DFT results

Q: What does r2SCAN+rVV10 give for amorphous Al32Ta7Te61 oxide (remark: a learned potential made the glass)?
A: The electronic dielectric constant is 3.85 and the static dielectric constant is 15.1.

Q: What does r2SCAN+rVV10 give for amorphous Zr36Hf26Nb23Al15 oxide (remark: a learned potential made the glass)?
A: The electronic dielectric constant is 4.45 and the static dielectric constant is 20.6.

Q: What does r2SCAN+rVV10 give for non-crystalline Si–Zr–La–O–N (23.7 at.% Si, 6.8 at.% Zr, 5.4 at.% La, 53.8 at.% O and 10.2 at.% N) (remark: a learned potential made the glass)?
A: The electronic dielectric constant is 3.29 and the static dielectric constant is 10.7.

Q: What does r2SCAN+rVV10 give for non-crystalline Al–Si–Li–Sr–O (21.3 at.% Al, 11.2 at.% Si, 4.4 at.% Li, 3.2 at.% Sr and 59.8 at.% O) (remark: a learned potential made the glass)?
A: The electronic dielectric constant is 2.55 and the static dielectric constant is 7.54.

Q: What does r2SCAN+rVV10 give for non-crystalline Sn–Zn–Hf–O (21.8 at.% Sn, 7.1 at.% Zn, 6.8 at.% Hf and 64.3 at.% O) (remark: a learned potential made the glass)?
A: The electronic dielectric constant is 4.27 and the static dielectric constant is 16.5.

Task: estimate the r2SCAN+rVV10 result for amorphous In52Zn36Sn12 oxide (remark: a learned potential made the glass).
Answer: electronic dielectric constant 4.47 and static dielectric constant 16.0

Q: What does r2SCAN+rVV10 give for non-crystalline La–Hf–Ta–O (22.4 at.% La, 12.5 at.% Hf, 1.8 at.% Ta and 63.2 at.% O) (remark: a learned potential made the glass)?
A: The electronic dielectric constant is 4.38 and the static dielectric constant is 26.8.

Q: What does r2SCAN+rVV10 give for non-crystalline Sn–Al–O (23.6 at.% Sn, 11.6 at.% Al and 64.7 at.% O) (remark: a learned potential made the glass)?
A: The electronic dielectric constant is 3.92 and the static dielectric constant is 13.2.

Task: estimate the r2SCAN+rVV10 result for non-crystalline GeSe (atomic ratio Ge:Se = 41:59) (remark: a learned potential made the glass).
Answer: electronic dielectric constant 8.19 and static dielectric constant 14.5

Task: estimate the r2SCAN+rVV10 result for non-crystalline GeSiTeSe (atomic ratio Ge:Si:Te:Se = 12:21:38:29) (remark: a learned potential made the glass).
Answer: electronic dielectric constant 7.82 and static dielectric constant 11.1

Q: What does r2SCAN+rVV10 give for amorphous Si63Ca37 oxide (remark: a learned potential made the glass)?
A: The electronic dielectric constant is 2.55 and the static dielectric constant is 7.24.

Task: estimate the r2SCAN+rVV10 result for non-crystalline Zr–Ta–Al–O (16.5 at.% Zr, 11 at.% Ta, 4.8 at.% Al and 67.7 at.% O) (remark: a learned potential made the glass).
Answer: electronic dielectric constant 4.28 and static dielectric constant 20.1

Q: What does r2SCAN+rVV10 give for non-crystalline Ti–Hf–O (26 at.% Ti, 7.3 at.% Hf and 66.7 at.% O) (remark: a learned potential made the glass)?
A: The electronic dielectric constant is 5.38 and the static dielectric constant is 29.1.

Q: What does r2SCAN+rVV10 give for non-crystalline Si–P–Al–O (22.6 at.% Si, 5.6 at.% P, 5 at.% Al and 66.8 at.% O) (remark: a learned potential made the glass; the cells have voids)?
A: The electronic dielectric constant is 2.19 and the static dielectric constant is 4.02.

Task: estimate the r2SCAN+rVV10 result for amorphous Al59Si22La19 oxide (remark: a learned potential made the glass).
Answer: electronic dielectric constant 2.90 and static dielectric constant 10.4

Task: estimate the r2SCAN+rVV10 result for non-crystalline Al2MgO4 (remark: a learned potential made the glass).
Answer: electronic dielectric constant 2.76 and static dielectric constant 8.75

Q: What does r2SCAN+rVV10 give for amorphous Si80Zr20 oxide (remark: a learned potential made the glass; the cells have voids)?
A: The electronic dielectric constant is 2.49 and the static dielectric constant is 5.45.

Q: What does r2SCAN+rVV10 give for non-crystalline B–P–Al–O (21.6 at.% B, 8.4 at.% P, 6.6 at.% Al and 63.4 at.% O) (remark: a learned potential made the glass)?
A: The electronic dielectric constant is 2.23 and the static dielectric constant is 4.21.

Q: What does r2SCAN+rVV10 give for non-crystalline Si–Zn–Al–O (24.1 at.% Si, 6.6 at.% Zn, 5.8 at.% Al and 63.5 at.% O) (remark: a learned potential made the glass)?
A: The electronic dielectric constant is 2.44 and the static dielectric constant is 5.60.

Q: What does r2SCAN+rVV10 give for non-crystalline Si–Mg–O–N (31.9 at.% Si, 11.8 at.% Mg, 17.4 at.% O and 38.8 at.% N) (remark: a learned potential made the glass)?
A: The electronic dielectric constant is 3.56 and the static dielectric constant is 9.37.

Q: What does r2SCAN+rVV10 give for non-crystalline Zn–In–O (37 at.% Zn, 10.4 at.% In and 52.6 at.% O) (remark: a learned potential made the glass)?
A: The electronic dielectric constant is 4.45 and the static dielectric constant is 12.8.

Task: estimate the r2SCAN+rVV10 result for non-crystalline Si–Al–O–N (33.8 at.% Si, 7.4 at.% Al, 18.8 at.% O and 40 at.% N) (remark: a learned potential made the glass).
Answer: electronic dielectric constant 3.56 and static dielectric constant 7.65

Q: What does r2SCAN+rVV10 give for amorphous Hf82Y10La8 oxide (remark: a learned potential made the glass)?
A: The electronic dielectric constant is 4.34 and the static dielectric constant is 19.9.

Q: What does r2SCAN+rVV10 give for non-crystalline AsSe (atomic ratio As:Se = 8:92) (remark: a learned potential made the glass)?
A: The electronic dielectric constant is 7.35 and the static dielectric constant is 9.20.

Q: What does r2SCAN+rVV10 give for non-crystalline Sn–Al–O (27 at.% Sn, 7.6 at.% Al and 65.4 at.% O) (remark: a learned potential made the glass)?
A: The electronic dielectric constant is 4.02 and the static dielectric constant is 15.9.

Task: estimate the r2SCAN+rVV10 result for amorphous Si55B45 oxynitride with 10% N (remark: a learned potential made the glass).
Answer: electronic dielectric constant 2.25 and static dielectric constant 3.85

Q: What does r2SCAN+rVV10 give for non-crystalline Hf–Sr–O–N (27.9 at.% Hf, 10.9 at.% Sr, 50.2 at.% O and 11 at.% N) (remark: a learned potential made the glass)?
A: The electronic dielectric constant is 4.33 and the static dielectric constant is 18.7.

Task: estimate the r2SCAN+rVV10 result for amorphous Al52Si35Hf13 oxide (remark: a learned potential made the glass).
Answer: electronic dielectric constant 2.73 and static dielectric constant 7.92

Task: estimate the r2SCAN+rVV10 result for amorphous Al74B26 oxide (remark: a learned potential made the glass).
Answer: electronic dielectric constant 2.71 and static dielectric constant 7.07

Q: What does r2SCAN+rVV10 give for non-crystalline Ta–Zr–Si–Ba–O (19 at.% Ta, 8.3 at.% Zr, 1.8 at.% Si, 1.5 at.% Ba and 69.3 at.% O) (remark: a learned potential made the glass)?
A: The electronic dielectric constant is 4.09 and the static dielectric constant is 18.0.

Task: estimate the r2SCAN+rVV10 result for non-crystalline Ti–Al–O (21.4 at.% Ti, 14.3 at.% Al and 64.3 at.% O) (remark: a learned potential made the glass).
Answer: electronic dielectric constant 4.47 and static dielectric constant 19.6

Task: estimate the r2SCAN+rVV10 result for non-crystalline Zn–Al–O (27.3 at.% Zn, 18.2 at.% Al and 54.5 at.% O) (remark: a learned potential made the glass).
Answer: electronic dielectric constant 3.38 and static dielectric constant 10.5